{"compound": "Sc3As2Te", "space_group": "P63/mmc", "system": "Se_Te center, 1-in-8 replacement", "method": "PBEsol", "substitutional energy [eV]": -0.70}
{"compound": "In3Ga3SSe5", "system": "Pb_Ga center (next to 1 In, 2 S and 1 Se) in a sheet, 1-in-9 replacement", "method": "LDA", "remark": "doubtful: it includes the strain energy of another functional's geometry", "substitutional energy [eV]": 1.42}